Calculated properties

At the WC level, anti-CdI2-type ditantalum carbide (biaxially strained by -1% in the (0001) plane) (remark: doubtful) shows a mean Fermi velocity of 3.985 10⁵ m/s.
According to WC, CuBiNF [R3m, #160] (at the lattice parameters of CuBiNH) has a mean Fermi velocity of 2.120 10⁵ m/s.
According to GGA-PBE, germanium antimonide [Fm-3m, #225] ((001) in-plane biaxial strain of +3%, no out-of-plane cell relaxation) has a mean Fermi velocity of 13.45 10⁵ m/s, an energy relative to the unstrained cell of 19.76 meV/atom and a mean in-plane stress, positive in tension of 3.963 GPa.
As measured, Rh (A1, Fm-3m) has a Young's modulus of 378.93 GPa. As measured, Rh (Fm-3m) has a shear modulus of 153 GPa. According to r²SCAN, hexagonal close-packed elemental rhodium has a mean Fermi velocity of 4.190 10⁵ m/s, a shear modulus (Hill average) of 110.5 GPa, a Young's modulus (Hill average) of 293.2 GPa, an elastic constant C11 of 464.1 GPa, an elastic constant C12 of 177.6 GPa and an elastic constant C13 of 194.9 GPa.
At the GGA-PBEsol level, TlGaAs2 [P4/mmm, #123] (remark: doubtful) shows a mean Fermi velocity of 9.006 10⁵ m/s.
According to GGA-PBEsol, W2Co [Fmmm, #69] (at the lattice parameters of Fe2Co) has a mean Fermi velocity of 4.970 10⁵ m/s.
At the GGA-PBEsol level, Ga3Li [Pm-3m, #221] (remark: doubtful) shows a mean Fermi velocity of 12.39 10⁵ m/s.
At the WC level, SiNi3 [Pm-3m, #221] (at the lattice parameters of PtNi3) shows a mean Fermi velocity of 1.552 10⁵ m/s and a largest spin moment on one atom of 0.000 μB.
According to PBE+D3, GaAlNAs [P3m1, #156] has a mean Fermi velocity of 3.881 10⁵ m/s.
At the DFT-LDA level, NiAl2 [P-3m1] (+1.5% biaxial strain in the (0001) plane, other dimensions held) (remark: doubtful) shows a mean Fermi velocity of 5.751 10⁵ m/s.
At the r²SCAN level, NbAlN2 [P-3m1, #164] (biaxially strained by +1.2% in the (0001) plane) (remark: doubtful) shows a mean Fermi velocity of 4.534 10⁵ m/s.
At the PBE+D3(BJ) level, AuHg3 [Pm-3m, #221] (remark: doubtful) shows a mean Fermi velocity of 9.887 10⁵ m/s.
At the SCAN level, CaCuOSe [Pmmm, #47] shows a mean Fermi velocity of 6.462 10⁵ m/s.
At the GGA-PBE level, Ti2CuAl [Pmmm, #47] (remark: doubtful) shows a mean Fermi velocity of 3.005 10⁵ m/s.
At the WC level, zirconium(III) nitride [P6_3/mmc, #194] (biaxially strained by -1.5% in the (0001) plane) (remark: doubtful) shows a mean Fermi velocity of 4.722 10⁵ m/s.
According to RPBE, Cu3Sn [P-6m2, #187] (remark: doubtful) has a mean Fermi velocity of 7.982 10⁵ m/s.
At the DFT-LDA level, CsCl-type AgCd (remark: doubtful) shows a mean Fermi velocity of 14.77 10⁵ m/s.
At the GGA-PBE level, layered LiNiO2 [R-3m] (+0.75% biaxial strain in the (0001) plane) shows a mean Fermi velocity of 1.531 10⁵ m/s, a spin polarisation near the Fermi level of 99.95 %, a largest spin moment on one atom of 0.767 μB, an energy relative to the unstrained cell of 0.843 meV/atom and a mean in-plane stress, positive in tension of 2.438 GPa.
At the PW91 level, Li2Cu [R3m, #160] shows a mean Fermi velocity of 8.304 10⁵ m/s.
As measured, Ag (Fm-3m) has a shear modulus of 28 GPa (fcc), a Young's modulus of 76 GPa (fcc, annealed), a C11 of 124 GPa (A1, single crystal, 298 K, adiabatic), a C12 of 90.7 GPa (fcc, single crystal, 298 K) and a C44 of 46.1 GPa (single crystal). According to GGA-PBEsol, Ag [Fm-3m] has a mean Fermi velocity of 14.16 10⁵ m/s, a shear modulus (Hill average) of 34.61 GPa, a Young's modulus (Hill average) of 94.73 GPa, an elastic constant C11 of 144.6 GPa, an elastic constant C12 of 108.0 GPa and an elastic constant C44 of 52.88 GPa.
According to GGA-PBE, NbTaSi2 [Cmmm, #65] has a mean Fermi velocity of 7.363 10⁵ m/s.
According to GGA-PBEsol, ThCo2 [P6/mmm, #191] has a mean Fermi velocity of 1.443 10⁵ m/s.
According to PW91, NaNbO2 [R-3m, #166] (remark: doubtful) has a mean Fermi velocity of 3.717 10⁵ m/s.
According to GGA-PBEsol, MgZnTe2 [R-3m, #166] has a mean Fermi velocity of 4.535 10⁵ m/s.